Computed values

| Compound | Symmetry | Functional | Mean linear thermal expansion coefficient at 300 K within the full quasi-harmonic approximation (r2SCAN) [ppm/K] | Proportion of the positive part of the thermal expansion coefficient α at 300 K cancelled by phonons with Grüneisen parameter γ < 0, from the r2SCAN functional [%] | Phonon thermal conductivity divided by linear expansion coefficient at 300 K from r2SCAN [MW/m] | measured |
|---|---|---|---|---|---|---|
| sillimanite (Al2SiO5) | Pnma, orthorhombic | r²SCAN | 3.0 | 14 | 6.30 | linear thermal expansion coefficient 6 10⁻⁶/K (sillimanite, 298 to 1173 K) |